First-principles data

Calculations on Co at the Cu/TaN coincidence phase boundary, (111) plane of Cu against the Ta-terminated (0001) plane of WC-type TaN (interfacial solute density of one atom per 0.66 nm², 4:3 surface cells in coincidence at 30°, TaN side strained by -0.6% and -0.6%) with RPBE (remark: the same calculation in r2SCAN missed its lab check; an idealized interface, with no sites tried inside the TaN; the conductor would break within itself first) yield a Rice-Wang embrittlement energy per solute atom, signed negative for embrittlers and positive for cohesion enhancers, solute ending up on the Cu fracture surface of 0.53 eV.

Calculations on the reaction Al(CH3CH(CH2)CH3)2* → Al(CH3CH(CH2)CH3)* + CH3CH(CH2)CH3* on Al-terminated θ-CuAl2(001) with RPBE//rev-vdW-DF2 (remark: this method puts whole depositions too far uphill) yield an energy change of the surface reaction, each species adsorbed on its own of -0.29 eV.

Calculations on surface-bound C2H6 on silicon-terminated NbSi2(10-12) with r2SCAN+rVV10//rev-vdW-DF2 (remark: the same calculation in rev-vdW-DF2 missed its lab check) yield an E_ads (negative if bound) of -0.23 eV and a formation energy ΔEf with respect to gaseous CH4 and H2 of 0.58 eV.

With PBEsol, we obtain for hexagonal wurtzite ZnO (ε = 0% (biaxial), (0001) film, collective wurtzite-to-wurtzite inversion via the layered-hexagonal geometry) (remark: not checked against measurements) an activation barrier for ferroelectric switching of 247.0 meV per formula unit.

With PBEsol ΔSCF on r2SCAN geometries, we obtain for N on the O site in zircon-type HfSiO4 (charge -1, atom: Si with 1 N at 1.64 Å and 3 O at 1.64 to 1.65 Å, 1.6 Å from the defect) (remark: such values missed their lab check; the frozen core may make Si's shifts 10 to 20% too large) a Si 2p core-level shift (CLS) referenced to the ideal bulk crystal of -1.20 eV.

With r2SCAN+rVV10, we obtain for the reaction Ru(C6H6)(chd) → C12H13Ru* + H* (by C-H scission; Ru(C6H6)(chd) = (benzene)(1,3-cyclohexadiene)ruthenium) at a full inhibitor layer of aniline (bound by aniline → C6H6N* + ½ H2; 1.9 per nm²), less one molecule per cell, on clean Ru(0001) surface (surface cell area 1.57 nm²) (remark: an unconfirmed saddle) a net Bader charge of the reacting Ru atom at the TS of 0.09 e, a net Bader charge of the reacting C atom at the TS of -0.29 e and a net Bader charge of the reacting H atom at the TS of -0.04 e.

With r2SCAN ΔSCF on r2SCAN+rVV10 geometries, we obtain for a surface Zr atom (bonded to 6 O, and to F of the adsorbate; 1.4 Å below the adsorbate-free surface's top heavy atom) beside intact adsorbed hexafluoroacetylacetone (enol) on clean m-ZrO2(-111) (coverage = 0.75/nm2) (remark: its lab check passed, but had no case like this; its calibration, in a metal, may not carry over; at best metastable, as a reacted form is lower; less sure for a transition metal in a compound) a Zr 3d5/2 core-level binding energy (CLBE, from the surface's pre-adsorption vacuum level, aligned to one measured peak) of 186.89 eV.

With ωB97M-V//r2SCAN+rVV10, we obtain for CF2 on the bare MgO(100) surface (molecular adsorbate, areal density 0.71 nm⁻²) (remark: not checked against measurements; at best metastable, as a reacted form is lower in r2SCAN+rVV10) an adsorption energy E_ads (negative = exothermic) of -1.54 eV.

With rev-vdW-DF2, we obtain for HCN* dissociation to CH* + N* over Si-terminated HfSi(210) (lattice constants b < c < a) (remark: not checked against measurements) an energy change of the surface reaction, each species adsorbed on its own of -0.86 eV.

With PBE0-D3(BJ), we obtain for gaseous AlH2(NHMe) a d_Al-H (central atom-ligand bond) of 1.582 Å, a d_Al-N (central atom-ligand bond) of 1.767 Å, a partial charge on the central Al from IAO population analysis of 0.84 e and a QTAIM charge on the central Al of 2.28 e.

With rev-vdW-DF2, we obtain for gaseous Zr(C11H19NSi)Cl2 (C11H19NSi has SMILES CC(C)(C)[N-][Si](C)(C)c1ccc[cH-]1) (from the crystal with space group P-1, 2 formula units per primitive cell, hypothetical packing copied from the Ti analogue, an ordered model of a disordered crystal) a dipole moment of 3.50 D, a mean Zr-Cl bond length of 2.397 Å, a mean Zr-N bond length of 2.065 Å and a mean Zr-C bond length of 2.503 Å.

With HSE06, we obtain for F on the N site neighboring F on the N site in hexagonal GaN (most favourable atomic arrangement for each defect charge) (remark: not checked against measurements) a Fermi level above EV at which the stable charge state changes between +2 and 0, for a hydrostatic volume change of -1.5% of 2.565 eV, a Fermi level above EV at which the stable charge state changes between +2 and 0, for a hydrostatic volume change of +1.5% of 2.604 eV, a defect level E(+2/0) − Ev, (001) biaxial strain of -2% of 2.508 eV, a defect level E(+2/0) − Ev, (001) biaxial strain of +2% of 2.536 eV, a defect level E(+2/0) − Ev in the most stable orientation, uniaxially stressed along [100] to -1% strain of 2.525 eV and a defect level E(+2/0) − Ev in the most stable orientation, uniaxially stressed along [100] to +1% strain of 2.577 eV.

Calculations on the reaction Co(CH3NC(CH3)NCH2)* → Co* + CH3NC(CH3)NCH2* on Co/Si-terminated CoSi(100) precovered with 6.8 SiCl per nm² (supercell area of 1.17 nm²) with optB88-vdW//rev-vdW-DF2 (remark: the same calculation in rev-vdW-DF2 missed its lab check on clean surfaces' barriers; the layer has a lower arrangement that the search missed; the saddle has no imaginary mode on a rigid slab; the layer rearranges into a lower form than its reference) yield a forward activation barrier from the adsorbed reactant of 0.24 eV.

With LDA, we obtain for Ba-substituted rocksalt MgO (2 Ba_Mg per 16-f.u. cell) (one quasi-random cell, stress-free, space group Fmm2, pseudocubic axes a ≤ b ≤ c, single domain at 0 K and fixed strain) (remark: the same calculation in r2SCAN+rVV10 missed its lab check; the rock-salt cell is partly reconstructed; r2SCAN+rVV10 misses the rise in permittivity seen in real (Be,Mg)O films) a lowest principal static dielectric constant of 9.99, an intermediate principal static dielectric constant of 11.4 and a largest principal static dielectric constant of 13.8.

With r2SCAN+rVV10//rev-vdW-DF2, we obtain for SiBr(CH3)2_ads on tungsten (110) (remark: the same calculation in rev-vdW-DF2 missed its lab check; some starts fell apart, so it may be short-lived) a ΔEf [CH4(g)/SiH4(g)/HBr(g)/H2(g) reference] of 0.08 eV.

With PBEsol ΔSCF on HSE06 geometries, we obtain for a Si atom (bonded to 4 O at 1.53 to 1.69 Å; 1.5 Å from the defect's centre; 4.0 Å into the amorphous SiO2 from the interface) at an O dangling bond (backed by one Si) (charge -1; 5.5 Å into the amorphous SiO2 from the interface) in a stack of SiO2 on Si0.75Ge0.25(001) strained to Si (remark: atoms' shifts narrowly missed their lab check; one small model of the interface; the alloy is an ordered stand-in; the frozen core made Si's shifts 12% too large in test molecules; includes this model's interface dipole) a Si 2p XPS chemical shift relative to the average binding energy inside defect-free Si0.75Ge0.25 of 0.90 eV, a silicon 2p chemical shift excluding final-state screening, referred to the average photoemission line inside the Si0.75Ge0.25 without the defect of -1.45 eV and a final-state contribution to the Si 2p binding-energy shift relative to the mean line inside defect-free Si0.75Ge0.25 of 2.35 eV.

Calculations on Mo(111) with an adlayer of F atoms (supercell area of 1.2 nm²) with optB88-vdW//rev-vdW-DF2 (remark: the surface itself rearranges; at best metastable in rev-vdW-DF2; may be far too high, as forms that rebuild the surface were set aside) yield a mean energy of formation per adsorbate from F2(g) at 21.6 per nm² of -3.39 eV.

With r2SCAN, we obtain for monoclinic (P21/c) Hf0.5Zr0.5O2 with La on 3.12% and Sc on 3.12% of cation sites and compensating vacancies on 1.56% of O sites (zero pressure, one Hf15Zr15LaScO63 SQS) (remark: not checked against measurements) an ε∞ (mean) of 4.67.

With ωB97M-V//ωB97X-D3(BJ), we obtain for the gas-phase ion-pair formation e⁻ + CuCp(N2) → CuCp⁻ + N2⁺ + e⁻ (remark: not checked against measurements; a structure keeps a stray imaginary mode) a thermochemical threshold at 0 K of 16.16 eV.

Calculations on an O atom (bonded to 1 In and 2 Ga; 3.17 Å from the defect) at interstitial H (charge -1; as a hydroxyl; nearest metals Ga at 2.6 Å, Ga at 2.6 Å, In at 2.8 Å, Ga at 3.1 Å and Ga at 3.1 Å) in amorphous oxide of In and Ga in the atomic ratio 1:5 with HSE06 on r2SCAN geometries (remark: such values missed their lab check; a learned potential made the glass; metals trap two of the electrons, and in HSE06 such forms are almost never as stable as charge +1) yield a C_Q(¹⁷O) of 4.85 MHz.

Calculations on the reaction SiMe2(nBu)(NMe2) → SiMe2(nBu)* + NMe2* (SiMe2(nBu)(NMe2) = butyl(dimethylamino)dimethylsilane) on OH-terminated amorphous Al2O3 (7.2 OH nm⁻²) (at a gas pressure of 10 Pa, in a 2.22 nm² simulation cell) with transition-state theory on optB88-vdW//r2SCAN+rVV10 (remark: r2SCAN+rVV10 missed its lab check on sticking probabilities; one patch of a glass that a learned potential made; the product can fall back, so it assumes a further step that takes 1 s; the slab has a lower form; with estimated vibrations) yield a base-10 logarithm of the per-site net rate in s⁻¹ at 150 °C, assuming no competing reactions of -16.9, a base-10 logarithm of the per-site net rate in s⁻¹ at 250 °C, assuming no competing reactions of -16.7, a base-10 logarithm of the per-site net rate in s⁻¹ at 350 °C, assuming no competing reactions of -16.8 and a base-10 logarithm of the per-site net rate in s⁻¹ at 450 °C, assuming no competing reactions of -17.0.

Calculations on a single Ti atom on free-standing 1H-MoS2 monolayer with a double O_S substitution at one S column (at the site where it adsorbs) with r2SCAN+rVV10 (remark: this method missed its lab check) yield an atom–sheet distance, measured from the sheet's mid-plane of 2.24 Å.

With r2SCAN+rVV10, we obtain for a short-circuited Pt(111)/Hf0.5Zr0.5O2(111)/Pt(111) capacitor with the film in the ferroelectric Pca2_1 phase (6 cation planes thick, ordered alloy, fcc Pt strained to fit the film, abrupt single-domain model, polarization counted from cubic fluorite, polarized from bottom to top, with one O vacancy just under cation plane 2 from the bottom (by its place in the cubic fluorite), on a site that is threefold in the bulk, one per 45 Å², neutral cell) (remark: not checked against measurements; an electrode reconstructed; the defect is spread over several sites) an E_f(vacancy) (vs. O2 at 0 K, uncorrected) of 4.00 eV, a net electrons gained by the bottom electrode's host atoms from the defect (QTAIM) of 0.91 and a number of electrons donated by the defect to the top electrode's own atoms (Bader analysis) of 0.03.

Calculations on gaseous Mo2F8O2 in the saturated vapor over solid MoOF4 (polymeric chains, space group P21/c, 8 formula units in the primitive cell) with r2SCAN+rVV10//rev-vdW-DF2 (remark: the same calculation in rev-vdW-DF2 missed its lab check on differences between like compounds; melting and decomposition are ignored) yield a mole fraction at T(P_vap = 1 Torr) of 0.027.

With r2SCAN+rVV10, we obtain for the reaction tBuCOOH → C5H9O2* + H* (by C-H scission; tBuCOOH = pivalic acid) on clean Cu(111) surface (surface cell area 0.88 nm²) (remark: not checked against measurements) an E(adsorbed products) − E(separated reactants), with the surface annealed of -0.01 eV.

Calculations on wurtzite GaN with Mg on 8.33% of the cation sites and Hf on 8.33% of the cation sites ((0001) film at 0% biaxial strain, one quasi-random Ga40Mg4Hf4N48 cell) with r2SCAN (remark: not checked against measurements) yield an open-circuit LA velocity along c, vL^D of 7.29 km/s.

Calculations on YPtP (space group P-6m2) (cell and coordinates from the r²SCAN meta-GGA) with r2SCAN yield a ρ₀λ product along a (constant mean free path approximation) of 18.7 ×10⁻¹⁶ Ω m², a ρλ along the c axis at constant λ of 16.2 ×10⁻¹⁶ Ω m² and a constant-mean-free-path ρλ (harmonic mean over the three principal axes) of 17.8 ×10⁻¹⁶ Ω m².

With r2SCAN+rVV10//rev-vdW-DF2, we obtain for CH3CH* → CH3* + CH* on the Ni/Si-terminated NiSi(010) surface (b < a < c) (remark: the same calculation in rev-vdW-DF2 missed its lab check; the surface itself rearranges) a forward activation barrier from the adsorbed reactant of 1.74 eV.

With ωB97M(2)//PBE0-D3(BJ), we obtain for the gas-phase reaction Ir(acac)(CO)2 → Ir(acac)(CO) + CO (acac: acetylacetonate) (remark: not checked against measurements) an enthalpy of reaction at 298 K of 292.5 kJ mol⁻¹.

Calculations on a Cl atom (bonded to 3 Rh of the surface) of reacted BCl3 (split into BCl2 (on Rh) and Cl (on Rh)) on clean Rh(111) surface (coverage = 1.01/nm2) with r2SCAN on r2SCAN+rVV10 geometries (remark: other products may be lower) yield a ground-state Bader charge of Cl of -0.40 e, a final-state Bader charge of Cl, including the core-hole charge of -0.01 e and a Bader electron gain ΔN of the adsorbate in response to core ionization (overestimates the transferred charge) of 0.65.

With PBE0-D3(BJ), we obtain for the gas-phase reaction GaEt3 → GaHEt2 + C2H4 (remark: not checked against measurements) an enthalpy of reaction at 298 K of 123.9 kJ mol⁻¹ and a ΔS of reaction at T = 298 K and p = 1 bar of 159 J/(mol K).

Calculations on Re on the Ti site in anatase TiO2 (space group I41/amd) with HSE06 yield a nearest-neighbour Re–O distance, charge state 0 of 1.98 Å and a distance of the Re atom from the lattice site, charge 0 of 0.01 Å.